Computed values

We ran HSE06 on triclinic C<sub>12</sub>H<sub>26</sub>Cl<sub>4</sub>N<sub>2</sub>O<sub>2</sub>Pt (#2) and found that its calculated bandgap energy is 3.59 eV.

We ran HSE06 on RbKNbBr6 (P-31c) and found that its calculated bandgap energy is 1.50 eV.